* TaSr₃LiO₆ (R3̄c, no. 167), element: O: r2SCAN meta-GGA mean screening shift of O 1s 1.62 eV
* Mn₉Cu₆O₂₀ (Cm, no. 8): r2SCAN meta-GGA mean screening shift of O 1s 0.34 eV
* Mo₂MgO₄ (Fd3̄m, no. 227): r2SCAN meta-GGA mean screening shift of O 1s 1.32 eV
* scheelite-type WBaO₄ (I4₁/a, no. 88), element: O: r2SCAN meta-GGA mean screening shift of O 1s 1.67 eV
* Sn₂O₃ (R3̄, no. 148): r2SCAN meta-GGA mean screening shift of O 1s 1.45 eV